DFT results

| Formula | Space group | System | Method | Result |
|---|---|---|---|---|
| Ge2Ru2Tb | I4/mmm | (103) surface plane, top layer Ru, then Ge | r2SCAN | displacement of surface ruthenium atoms away from the middle of the slab -0.13 Å |
| CaV2O6 (calcium metavanadate) | C2/m | H interstitial (H_i) | HSE06 | (+1/0) donor level above the valence band 2.62 eV; (+1/0) donor level below the conduction band 1.88 eV |